Simulation summary

- monoclinic Rb₆H₄ClF (C2/m), at the lattice parameters of K₆H₄ClF: r2SCAN+D3(BJ) (remark: doubtful) direction-averaged hole mass mh (harmonic mean) 1.593 m₀
- orthorhombic ordered MgS₀.₂₅Se₀.₇₅ (Amm2), biaxial ε∥ = +2.4%, (001) plane: PBEsol direction-averaged hole mass mh (harmonic mean) 0.561 m₀, strain energy 3.427 meV/atom, average in-plane normal stress (+ tensile, − compressive) 0.883 GPa
- rhombohedral Ga₄Al₃P₆As (R3m), at the lattice parameters of In₄Al₃P₆As: PBEsol direction-averaged hole mass mh (harmonic mean) 0.219 m₀
- AlN (F-43m): SCAN+rVV10 (remark: doubtful) direction-averaged hole mass mh (harmonic mean) 0.683 m₀
- C6H11AuCl2S3 (P212121), -1% uniaxial strain along [001]: r2SCAN+D3(BJ)-ATM direction-averaged hole mass mh (harmonic mean) 4.826 m₀
- monoclinic C₁₀H₈N₂ (P2₁/c), at 4.5 GPa: PBEsol+D3(BJ) direction-averaged hole mass mh (harmonic mean) 2.344 m₀
- hexagonal AgHF₂ (silver hydrogen fluoride) (P6₃/mmc), biaxial ε∥ = +0.8%, (0001) plane: HISS (remark: doubtful) direction-averaged hole mass mh (harmonic mean) 4.915 m₀
- monoclinic lead lanthanum silver selenide (PbLaAgSe₃) (P2₁/m): WC direction-averaged hole mass mh (harmonic mean) 0.869 m₀
- tetragonal strontium scandium sulfide (SrSc₂S₄) (I422), at the lattice parameters of SrAl₂S₄: r²SCAN direction-averaged hole mass mh (harmonic mean) 1.970 m₀, c11 70.74 GPa, c12 17.26 GPa, c13 38.66 GPa, c33 163.2 GPa
- triclinic CuAg₃Hg₂Si₂S₈ (P1): AM05 direction-averaged hole mass mh (harmonic mean) 0.744 m₀
- cubic Al₂Si₂O₇ (Fd-3m), at the lattice parameters of Sc₂Si₂O₇: rSCAN direction-averaged hole mass mh (harmonic mean) 1.562 m₀
- alpha-copper(I) gallium oxide: PBEsol (remark: doubtful) direction-averaged hole mass mh (harmonic mean) 1.569 m₀
- tetragonal AgInSe₂ (silver indium diselenide) (P4₂/m), uniaxial [100] strain of +1%: PBEsol (remark: doubtful) direction-averaged hole mass mh (harmonic mean) 0.758 m₀
- monoclinic In₂O₃ (indium sesquioxide) (C2/m), at 8 GPa: r²SCAN direction-averaged hole mass mh (harmonic mean) 1.204 m₀
- spinel Y₂CdS₄: PBEsol direction-averaged hole mass mh (harmonic mean) 0.485 m₀
- monoclinic Si₂H₈N₂ (P2₁/c), at 2 GPa: r²SCAN (remark: doubtful) direction-averaged hole mass mh (harmonic mean) 2.381 m₀
- tetragonal potassium indium bromide (K₃In₂Br₅) (I4/mmm), biaxial ε∥ = -2.4%, (100) plane: r²SCAN direction-averaged hole mass mh (harmonic mean) 0.452 m₀, strain energy 4.066 meV/atom, average in-plane normal stress (+ tensile, − compressive) -0.744 GPa
- triclinic C₈H₁₄O₄ (P1), at 1 GPa: SOGGA11 (remark: doubtful) direction-averaged hole mass mh (harmonic mean) 5.448 m₀
- orthorhombic tin tungsten nitride (Sn₃WN₆) (Cmc2₁): PBEsol (remark: doubtful) direction-averaged hole mass mh (harmonic mean) 0.860 m₀
- Ca3TeO6 (R-3): PBEsol direction-averaged hole mass mh (harmonic mean) 2.244 m₀, G_VRH 60.87 GPa, modulus of elasticity (Hill average) 154.7 GPa, c11 216.7 GPa, c12 87.62 GPa
- trigonal ordered Cd₀.₂₅Zn₀.₇₅S₀.₇₅Se₀.₂₅ (P3m1): PBEsol direction-averaged hole mass mh (harmonic mean) 0.367 m₀, G_VRH 26.83 GPa, modulus of elasticity (Hill average) 71.22 GPa, c11 104.2 GPa, c12 50.79 GPa
- orthorhombic barium strontium cadmium telluride (Ba₂SrCdTe₄) (Imma), Imma-type order, 62% pairs of dissimilar atoms: LDA direction-averaged hole mass mh (harmonic mean) 0.291 m₀
- monoclinic ordered InSe₀.₅S₀.₅ (P2₁/m): r2SCAN+D3(BJ) direction-averaged hole mass mh (harmonic mean) 0.289 m₀, G_VRH 15.34 GPa, modulus of elasticity (Hill average) 38.93 GPa
- trigonal ordered In₀.₅Al₀.₅N (P-3m1): r²SCAN direction-averaged hole mass mh (harmonic mean) 0.960 m₀
- cubic Rb₂SeCl₆ (Fm-3m): SCAN direction-averaged hole mass mh (harmonic mean) 2.072 m₀
- Sn3Pb3Se2Te4 (Cm): AK13 (remark: doubtful) direction-averaged hole mass mh (harmonic mean) 0.100 m₀
- MnB2GeO6 (R-3), spins ferromagnetic: r²SCAN (remark: doubtful) direction-averaged hole mass mh (harmonic mean) 3.354 m₀
- β-tellurium(IV) oxide: rev-vdW-DF2 (remark: doubtful) direction-averaged hole mass mh (harmonic mean) 0.930 m₀
- Na2CdBr4 (Cmmm), -2.25% uniaxial strain along [001], other dimensions held: HSE06 (remark: doubtful) direction-averaged hole mass mh (harmonic mean) 1.564 m₀
- trigonal SrNiTeO₆ (P312): MS1 (remark: doubtful) direction-averaged hole mass mh (harmonic mean) 3.993 m₀
- monoclinic C₄H₃N₃ (Pc), under uniaxial strain of +4.5% in the [001] direction, other dimensions fixed: rVV10 direction-averaged hole mass mh (harmonic mean) 5.056 m₀, strain energy 3.605 meV/atom, uniaxial stress σ (positive in tension) 2.167 GPa
- triclinic ZnGa₃AsTe₄ (P1): r²SCAN direction-averaged hole mass mh (harmonic mean) 0.248 m₀